r2SCAN+rVV10 predicts that wz-Al0.67Sc0.33N with a cation-site Lu concentration of 4.17% (unstressed single-domain crystal, disorder represented by a single Al30Sc16Lu2N48 quasirandom cell) (remark: not checked against measurements) has a piezoelectric constant e33 of 2.64 C/m², a piezoelectric constant e31 of -0.76 C/m², a piezoelectric constant e15 of -0.23 C/m² and a piezoelectric constant e31,f of a clamped film of -2.59 C/m².
r2SCAN+rVV10 predicts that CF2 adsorbed on Si(110), with one H on each top Si atom (coverage 0.80 per nm², intact) (remark: not checked against measurements; at best metastable, as a reacted form is lower in r2SCAN+rVV10; a bond of the surface opens) has an adsorption energy (negative if bound) of -0.28 eV.
r²SCAN gives interstitial O at the (211) twin boundary in C11b WSi2 (one solute atom per 0.85 nm²) (remark: not checked against measurements) a Rice-Wang change in the work of separation per solute atom (negative if embrittling) (solute left where the cleavage finds it) of -2.13 eV, a change in the work of separation per area (solute left where the cleavage finds it) of -0.40 J/m² and a free-surface segregation energy from an interstitial site in bulk WSi2 (negative if bound) (solute left where the cleavage finds it) of -4.41 eV.
ωB97M-V//PBE0-D3(BJ) predicts that gaseous AuMe3(PMe3) has a ground-state spin multiplicity of 1.
rev-vdW-DF2//r2SCAN+rVV10 predicts that the etch step (*Si)2(*SiH)GeF + HF(g) → (*Si)(*SiH)GeF2 + *SiH (HF breaking the Ge-Si back bond) on Si0.5Ge0.5(100) 2×1 with a single H bonded to each dimer atom (initial bond lengths at one Ge site: Ge–F 1.76 Å, Ge–Si 2.40, 2.41, 2.45 Å, cell area 1.22 nm²) (remark: r2SCAN+rVV10 missed its lab check on barriers; one random arrangement of the alloy) has an activation barrier (from the adsorbed state) of 1.75 eV, a transition-state energy (relative to the separated reactants) of 1.24 eV and a reverse barrier of 1.29 eV.
PBEsol + defect scattering theory gives substitutional O (O_Ni) in the off-centre configuration in Ni5Al3 in No. 65 (the 4e Ni site, with the a axis shorter than b) (remark: not checked against measurements) a residual resistivity in the dilute limit (averaged over directions) of 29.6 μΩ cm per at.%.
r2SCAN+rVV10 predicts that polar orthorhombic Hf0.5Zr0.5O2 (space group 29) with cation-site Sc at 6.25% and compensating O vacancies on 1.56% of the O sublattice (zero pressure, single Hf15Zr15Sc2O63 SQS realization, uniform (no nucleation or domain walls) switching via Pbcm with through-plane O displacement past the cations) (remark: not checked against measurements) has a switching barrier of 149.3 meV per formula unit, an energy of the reversed state relative to the start, with the dopants left in place of 2.6 meV per formula unit and a spontaneous polarization (half the charge switched along c) of 66.8 μC/cm².
ωB97X-D3(BJ) gives gaseous BiBr3⁻ (doublet, anion of: bismuth tribromide) a Hirshfeld charge on the Bi atom of 0.29 e, a least positive Hirshfeld charge on one Br atom of -0.48 e, a most positive Hirshfeld charge on one Br atom of -0.32 e, a Hirshfeld spin population on the Bi atom of 0.83 and a Hirshfeld spin population on each Br atom of 0.06.
PBEsol on rescaled r2SCAN geometries predicts that one additional F atom incorporated in an amorphous TiSi matrix (in one cell, at the highest saddle of the easiest endless path, with nearby atoms Si 1.93, Ti 2.13, Ti 2.37, Ti 2.54 Å away, without zero-point energy) (remark: not checked against measurements; a site's energy may be too low, if the glass itself settled; a most stable site has a host atom moved to another place, and a lower one may have been missed; for H in metallic glasses such barriers are mostly above the measured ones; a learned potential made the glass) has an activation energy of diffusion of 2.02 eV.
r2SCAN-D4/SMD//B3LYP-D4 predicts that the aqueous cleavage of the Ge-O bond of Ge(OH)3-OGe(OH)3 (a cluster model of GeO2) by HCl (3 further explicit waters, etchant at 1 mol/L, its parts already together, associative path) (remark: this method missed its lab check) has a Gibbs energy barrier at 25 °C (largest rise from the reactants or any minimum reached first) of 24.4 kJ/mol and a log10 of the Eyring rate per bond in s⁻¹ (25 °C, 1 mol/L of preassociated etchant) of 8.5.
HSE06 gives silver at an interstitial site in monoclinic hafnium oxide in No. 14 (total magnetization (μB): 1 for q = +2, 0 for q = +1) a transition level above valence band (+2/+1) of 1.51 eV and a transition level below conduction band (+2/+1) of 4.21 eV.
DD-PBE0 gives O-site N in amorphous In-Ga mixed oxide ([In]:[Ga] = 2:1) (O site originally coordinated by two Ga at 1.92 and 1.93 Å and two In at 2.12 and 2.17 Å) (remark: a learned potential made the glass; not checked against measurements, and a related check on crystals missed; a single hole may be bound too weakly; one site in one model) a transition level below conduction band (+1/0) of 0.98 eV, a transition level below conduction band (0/-1) of 1.56 eV, a transition level above valence band (+1/0) of 2.31 eV and a transition level above valence band (0/-1) of 1.73 eV.